First-principles data

[r2SCAN] chromium carbide (Cr2C) (Pnnm), neutral C vacancy, at the C-rich extreme: formation energy = 1.28 eV
[r2SCAN] MnFe3B4 (Pm), neutral B vacancy, site 1a at 0.77 0 0.64, B-rich: formation energy = 0.82 eV